Mn3Si in P6_3/mmc by DFT-HSE06 (remark: not the ground state) => magnetic moment 3.02 μB per atom
VMn3Sn2C2 in P3m1, on the lattice of VMn3Ga2C2 by DFT-r2SCAN => magnetic moment 0.78 μB per atom
B19 TiAu martensite, +0.5% biaxial strain in the (001) plane by DFT-PBEsol => magnetic moment 0.26 μB per atom
VCoSi in P-62m by DFT-r2SCAN => magnetic moment 0.42 μB per atom